Computed values

rhombohedral RbSmSe2(10-11) with a monoclinic HfO2(10-1) overlayer
functional: r2SCAN+rVV10 with HSE06 band edges
remark: 4f levels left out
VBM of HfO2 relative to RbSmSe2: -1.78 eV
CBM of HfO2 relative to RbSmSe2: 1.37 eV

cubic GaSb(110) with a cubic CuI(110) overlayer
functional: r2SCAN+rVV10
remark: not checked against measurements
VBM of CuI relative to GaSb: -0.23 eV
CBM of CuI relative to GaSb: 1.01 eV